DFT results

bare RuAl(110), surface Ru atom (bonded to 6 Al and 4 Ru, and to 3 C and Ru of the adsorbate; 0.4 Å above the adsorbate-free surface's top heavy atom) beside reacted (benzene)(1,3-cyclohexadiene)ruthenium (split into C12H13Ru (on Al and Ru) and H (on Ru)), coverage 1.00 per nm²
functional: RPBE ΔSCF on r2SCAN+rVV10 geometries
remark: its lab check passed, but had no case like this; other products may be lower
ΔBE(Ru 3d5/2) vs. the substrate peak: 0.65 eV

gas-phase dissociative electron attachment e⁻ + MoCl3(OtBu) → MoCl2(OtBu) + Cl⁻
functional: ωB97M-V//ωB97X-D3(BJ)
remark: not checked against measurements
thermodynamic threshold energy at 0 K: -0.24 eV

TaNCl$_3$_ad + H_ad → TaNCl$_2$_ad + HCl_ad on TaN(10-11) (ε phase, N-terminated)
functional: harmonic transition-state theory on optB88-vdW//rev-vdW-DF2
remark: the same calculation in rev-vdW-DF2 missed its lab check on barriers; probably too high; only an estimate, as no saddle converged; a reactant or product has no intact minimum
lg(k$_f$/s⁻¹) at 200 °C, site-normalised, unit coverages: -17.8
lg(k$_f$/s⁻¹) at 300 °C, site-normalised, unit coverages: -12.0
lg(k$_f$/s⁻¹) at 400 °C, site-normalised, unit coverages: -7.9

gas-phase dissociative ionization e⁻ + SiMe(OMe)3 → Si(OMe)3 + CH3⁺ + 2 e⁻
functional: r2SCAN-D4//ωB97X-D3(BJ)
remark: not checked against measurements
thermodynamic threshold energy at 0 K: 13.95 eV

Bi$_2$Zr (#58), r2SCAN structure, axes c < a < b
functional: DFT (PBEsol)
remark: without dispersion, so weakly bound layers or chains may lie too far apart
ballistic conductance per unit area across the (001) plane: 0.106 ×10¹⁵ S/m²
ballistic conductance per unit area across the (100) plane: 0.0701 ×10¹⁵ S/m²
ballistic conductance per unit area across the (010) plane: 0.120 ×10¹⁵ S/m²
ballistic conductance per unit area across the (110) plane: 0.0878 ×10¹⁵ S/m²
ballistic conductance per unit area across the (101) plane: 0.102 ×10¹⁵ S/m²
ballistic conductance per unit area across the (011) plane: 0.107 ×10¹⁵ S/m²

detachment of acac from SiH$_3$ in SiH$_3$OC(CH$_3$)(CHC(CH$_3$)(O))* on Ni(111), with both fragments remaining adsorbed, acac: acetylacetonate
functional: optB88-vdW//rev-vdW-DF2
remark: the same calculation in rev-vdW-DF2 missed its lab check; a lower, chelated state may have been missed; the path may rise further; it probably has a faster way to split; only an estimate, as no saddle converged
activation energy (E$_a$) relative to the adsorbed reactant state: 0.20 eV

wurtzite-type AlN with magnesium substituted on 16.7% and silicon on 16.7% of the cation sites, stress-free, one quasi-random Al32Mg8Si8N48 cell, single domain
functional: DFT-LDA
remark: not checked against measurements
piezoelectric coefficient e$_{33}$: 1.58 C m⁻²
piezoelectric coefficient e$_{31}$: -0.64 C m⁻²
piezoelectric coefficient e$_{15}$: -0.36 C m⁻²
e$_{31}$,f: -1.16 C m⁻²

S adatom on bcc Mo(110), one per surface cell, 112 Å² surface cell
functional: DFT (r2SCAN)
remark: not checked against measurements
share of surface-reflected electrons that conserve k∥: 0.82
interband reflection probability of electrons: 0.17

cubic scandium oxide (#206), ($\mathrm{V_{Sc}}$ + $\mathrm{V_{O}}$) complex, in its lowest form at each charge
functional: hybrid DFT (HSE06)
remark: not checked against measurements
relaxation volume of the defect with charge -2, electron chemical potential at the VBM: 7.0 Å³
trace of the relaxation volume tensor for q = -2, E$_F$ at the CBM: 4.4 Å³

glassy In$_2$O$_3$, O atom (bonded to 4 In; 2.87 Å from the defect) at interstitial H (charge +1; as a hydroxyl; nearest metals In at 2.6 Å, In at 2.8 Å, In at 2.9 Å, In at 3.2 Å and In at 3.3 Å)
functional: LAK on r2SCAN geometries
remark: such values missed their lab check; a learned potential made the glass
¹⁷O QCC (C_Q): -2.05 MHz

gaseous GaOI, name: iodooxogallium
functional: ωB97X-D3(BJ)
harmonic vibrational wavenumber (mode 1 of 4, in increasing order): 141 cm-1
harmonic vibrational wavenumber (mode 2 of 4, in increasing order): 141 cm-1
harmonic vibrational wavenumber (mode 3 of 4, in increasing order): 278 cm-1
harmonic vibrational wavenumber (mode 4 of 4, in increasing order): 965 cm-1

the gas-phase dissociation Zn(OiPr)2⁺ → Zn(OiPr)⁺ + OiPr
functional: ωB97M-V//ωB97X-D3(BJ)
remark: not checked against measurements
reaction energy for dissociation at 0 K: 2.68 eV

(111) face of bare silver, ordered monolayer of the thiol C2H6S (R-SH → RS* + ½ H2, R = ethyl)
functional: rev-vdW-DF2
remark: this kind of calculation missed its lab check; without the metal adatoms that real thiolates bind
molecular areal density of lowest energy per molecule (candidates 3.97, 4.63 and 5.56): 4.63 molecules/nm²

AlN (P63mc), ordered alloy with Ge on 1 of 8 Al sites, wurtzite structure, neutral Al7GeN8 cell of symmetry P3m1, in tension along [0001], other stresses relaxed
functional: DFT (r2SCAN)
remark: run without spin, though a magnetic state lies lower at the highest stress
ε$_{trans}$ (⊥ load, ⊥ [2-1-10]) at ε$_{axial}$ = +1%: -0.3 %
ε$_{trans}$ (⊥ load, ⊥ [2-1-10]) at ε$_{axial}$ = +2.5%: -0.6 %
ε$_{trans}$ (⊥ load, ⊥ [2-1-10]) at ε$_{axial}$ = +5%: -1.1 %
ε$_{trans}$ (⊥ load, ⊥ [2-1-10]) at ε$_{axial}$ = +7.5%: -1.4 %
ε$_{trans}$ (⊥ load, ⊥ [2-1-10]) at ε$_{axial}$ = +10%: -1.6 %
ε$_{trans}$ (⊥ load, ⊥ [2-1-10]) at ε$_{axial}$ = +12.5%: -1.8 %

a-Al$_2$O$_3$ (7.2 OH/nm²), band of the Si-O stretch of O bonded to Al and Si (mixed with the Al-O stretch of O bonded to Al and Si; one mode per cell) at the reacting site after the step O-H* + SiMe3(NMe2) → O-SiMe3* + HNMe2, 1.1 nm² cell
functional: DFT (PBEsol)
remark: one small patch, and a learned potential made the glass; the product may have lower forms
average interatomic distance in the bonds that stretch: 1.630 Å

amorphous InGaZnO4, In atom (bonded to 5 O and 1 H; to 6 O without the defect; 2.21 Å from the defect) at an O vacancy holding two H (charge +2; as one H on metal and a hydroxyl; the missing O was bonded to 1 In and 2 Ga; nearest metals Ga at 1.9 Å, Ga at 2.1 Å, In at 2.3 Å, Zn at 2.9 Å and Zn at 3.1 Å)
functional: LAK on r2SCAN geometries
remark: such values missed their lab check, which had only other elements; a learned potential made the glass; includes a lasting rearrangement of the glass; the sign means little, as η is near 1
¹¹⁵In quadrupolar coupling constant C_Q: -224 MHz

GaP (gallium phosphide), $\mathrm{V_{Ga}}$ center, charge -2, spin 1/2, about C3v symmetry, nucleus: Ga with 4 P at 2.36 to 2.39 Å, 2.36 Å from the atom with the most spin, mean of 3 alike
functional: hybrid DFT (HSE06)
∫(ρ↑ − ρ↓) dV over the atom's Voronoi cell: 0.011 electrons
spin-up minus spin-down s occupation in the atom's PAW sphere: -0.003 electrons
l = 1 component of the spin population in the atom's PAW sphere: -0.002 electrons
atomic d spin population ρ$_d$ (PAW sphere): 0.010 electrons

amorphous SiO$_2$ surface with an OH density of 4.1 nm⁻², MoF6 adsorbed on a full inhibitor layer of acetic acid (bound by AcOH + OH* → C2H3O2* + H2O; 3.4 per nm²), 1.45 nm² cell
functional: HSE06-D3(BJ)//r2SCAN+rVV10
remark: not checked against measurements; one patch of a glass that a learned potential made; the slab has a lower form
ΔE$_{ads}$ for the molecularly adsorbed state (negative = stable): -0.36 eV

aqueous-phase silicon–nitrogen bond hydrolysis assisted by NH$_3$ in silicon nitride modeled as the Si(NHSiH$_3$)$_2$(OH)-NHSiH$_3$ cluster, 3 further explicit waters, etchant at 1 mol/L, associative path
functional: B3LYP-D4/C-PCM
remark: this method missed its lab check; ωB97M-V's Si-N barriers are far below those from measured etch rates
increase in Gibbs energy at 25 °C across the pair of points setting the barrier in ωB97M-V: 85.1 kJ mol⁻¹

lanthanum-doped Hf$_{0.5}$Zr$_{0.5}$O$_2$, monoclinic P21/c polymorph, 6.25% cation-site substitution, 1.56% of O sites vacant as compensation, clamped to the polar phase's (001) plane at 0% biaxial strain, in its own lowest orientation, one quasi-random Hf15Zr15La2O63 cell
functional: r2SCAN+rVV10
Bader charge of La (average): 2.13 e
Bader charge of Hf (average): 2.72 e
Bader charge of Zr (average): 2.67 e
Bader charge of O (average): -1.35 e

gas-phase dissociative ionization e⁻ + Mo(cod)(CO)2 → Mo(CO)2⁺ + cod + 2 e⁻, cod: 1,5-cyclooctadiene
functional: B2GP-PLYP-D3(BJ)//ωB97X-D3(BJ)
remark: not checked against measurements
thermodynamic threshold energy at 0 K: 10.43 eV

vertical heterostructure of bottom MoSe$_2$ (AbA), middle WSe$_2$ (CaC) and top WSe$_2$ (AbA) monolayers, sites lettered from the bottom, anions in capitals, strained to a common lattice
functional: r2SCAN+rVV10
remark: not checked against measurements
energy of the valence band top at the Gamma point measured from the vacuum level above: -5.169 eV
fraction of the VBM state localized on layer 1 from the bottom: 15 %
fraction of the VBM state localized on layer 2 from the bottom: 58 %
fraction of the VBM state localized on layer 3 from the bottom: 27 %
conduction band edge at K with respect to the vacuum level above the slab: -3.971 eV
layer-projected weight of the conduction band minimum (CBM) on layer 1 from the bottom: 100 %

Hf in place of one Ir atom 0.6 Å below the Si-terminated IrSi(011) surface, axes b < a < c, Hf relaxes off the site
functional: rev-vdW-DF2
remark: this method missed its lab check on pure metals; reference state: a whole plane shifted sideways, so it may depend on the slab's size
segregation energy relative to the equivalent site 3.5 Å below the surface (negative if this site is favored): 0.17 eV

Si (Fd-3m), Mg on Si's site at the Lomer edge dislocation, Burgers vector 1/2⟨110⟩, line along ⟨110⟩, glide plane (001), core structure: 5/7 ring, one defect per 15.4 Å of line
functional: DFT (r2SCAN)
remark: the crystal between the cell's cores is strongly sheared
shortest bond length of Mg at the dislocation core in the -1 charge state: 2.66 Å
net atomic charge of Mg at the dislocation core from Löwdin population analysis, charge state -1: 1.34 e
m$_{Hirshfeld}$(Mg) at the dislocation core, q = -1: 0.09 μB
distance from the dislocation core center to the most stable site, q = -1: 2.8 Å
percentage excess in Voronoi volume, in the pristine core, at its preferred site in charge state -1: 20.7 %

amorphous oxide of In and Zn in the atomic ratio 1:3, O atom (bonded to 1 In and 3 Zn; 2.57 Å from the defect) at interstitial H (charge +1; as a hydroxyl; nearest metals Zn at 2.5 Å, Zn at 2.5 Å, Zn at 2.6 Å, Zn at 2.6 Å and Zn at 2.6 Å)
functional: LAK on r2SCAN geometries
remark: such values missed their lab check; a learned potential made the glass; includes a lasting rearrangement of the glass
¹⁷O QCC (C_Q): 2.70 MHz

the reaction SiHF3* → SiF3* + H* on Ni/Si-terminated NiSi(111)
functional: optB88-vdW//rev-vdW-DF2
remark: the same calculation in rev-vdW-DF2 missed its lab check
activation energy (E$_a$) relative to the adsorbed reactant state: 0.44 eV
saddle-point energy with respect to the gaseous reactant: 0.13 eV

bare tungsten(110), NH3 adsorbed on a full inhibitor layer of acetic acid (bound by AcOH → C2H3O2* + ½ H2; 7.4 per nm²), 1.48 nm² cell
functional: rev-vdW-DF2//r2SCAN+rVV10
remark: r2SCAN+rVV10 missed its lab check on layers' densities and losses
ΔE$_{ads}$ for the molecularly adsorbed state (negative = stable): -0.16 eV

ZnO (zinc oxide), $\mathrm{C_{O}}$ center, charge -1, spin 1/2, about C1 symmetry, nucleus: O with 4 Zn at 1.95 to 2.03 Å, 3.22 Å from the atom with the most spin
functional: DD-PBE0 on HSE06 geometries
¹⁷O hyperfine coupling (A$_{xx}$ + A$_{yy}$ + A$_{zz}$)/3: -15.9 MHz
anisotropic part b of the ¹⁷O hyperfine interaction (A∥ = a$_{iso}$ + 2b): -4.37 MHz
oxygen-17 quadrupole coupling constant (QCC): 0.55 MHz
∫(ρ↑ − ρ↓) dV over the atom's Voronoi cell: 0.025 electrons

p(2×2)-O/Ir(111) (0.25 ML, fcc hollow), intact adsorbed acetylacetone (enol), coverage 0.98 per nm²
functional: r2SCAN on r2SCAN+rVV10 geometries
remark: a bond of the surface opens
work function with the adsorbate present: 5.00 eV

layered hexagonal (held flat) Zn0.67Mg0.33O with Ga on 12.5% of the cation sites and compensating vacancies on 6.25% of the cation sites, stress-free, one quasi-random Zn23Mg16Ga6O48 cell
functional: r2SCAN+rVV10
Bader charge of Zn (average): 1.31 e
Bader charge of Mg (average): 1.74 e
Bader charge of Ga (average): 1.94 e
Bader charge of O (average): -1.45 e

Al(NMe2)3 adsorbed on hydroxylated monoclinic HfO2(-111), with 2.3 terminal OH and 2.3 bridging OH per nm², coverage 0.76 per nm², intact
functional: rev-vdW-DF2//r2SCAN+rVV10
remark: not checked against measurements; counts from the monomer, though the vapour can be largely dimers
adsorbate binding energy E$_b$ (more negative = stronger binding): -3.05 eV

TaSi$_2$ (tantalum disilicide) (#180), solute Au atoms, rich limits set by the pure elements or spontaneous vacancies, ignoring other compounds
functional: DFT (r2SCAN)
remark: not checked against measurements
equilibrium interstitial diffusion activation energy Q in the Ta-rich limit, measured from its lowest-energy site: 5.11 eV
equilibrium interstitial diffusion activation energy Q in the Si-rich limit, measured from its lowest-energy site: 4.42 eV